A surface As atom (bonded to 3 Ga, and to Ta of the adsorbate; 0.2 Å below the adsorbate-free surface's top heavy atom) beside intact adsorbed TaCl5 on clean (110)-oriented GaAs surface (surface concentration Γ = 0.74 nm⁻²) was studied in HSE06 ΔSCF on r2SCAN+rVV10 geometries (remark: its lab check passed, but had no case like this), where its binding energy offset of the arsenic 3d5/2 photoemission peak from the substrate's own peak equals 0.21 eV.